Calculated properties

[OFR2] tetragonal V₇Ge (I4/mmm, #139): electronic DOS in a window of about ±0.4 eV centered on the Fermi energy = 1.226 states/eV per atom